1. cubic InP in F-43m, Si_In–P_In complex, charge +2, spin 1/2, about Cs symmetry: DD-PBE0 on HSE06 geometries total spin population on the In atoms 0.10 electrons, total spin population on the P atoms 0.85 electrons, total spin population on the Si atoms 0.05 electrons
2. monoclinic ZrO2 in P2_1/c, In_Zr center, charge +1, spin 1, about C1 symmetry: DFT-HSE06 (remark: a lower, rearranged state exists) total spin population on the In atoms 0.00 electrons, total spin population on the O atoms 2.07 electrons, total spin population on the Zr atoms -0.07 electrons
3. bixbyite In2O3, Mo_In center, charge +2, spin 1/2, on the In site with 6 O at a mean 2.19 Å, about C2 symmetry: DFT-HSE06 total spin population on the In atoms 0.03 electrons, total spin population on the Mo atoms 0.81 electrons, total spin population on the O atoms 0.15 electrons